DFT results

| compound | space group | case | theory | result |
|---|---|---|---|---|
| BaCrSeO6 | C2, No. 5 | neutral Ba self-interstitial, 27 atoms per supercell | DFT (PBEsol) | calculated gap between filled and empty levels 0.000 eV |
| Sc2S3 (scandium(III) sulfide) | - | Bi replacing S (3-fold site) in a sheet, 1/21 substitution | DFT (PBEsol) | calculated widest gap near the Fermi level 0.568 eV; calculated gap between filled and empty levels 0.000 eV |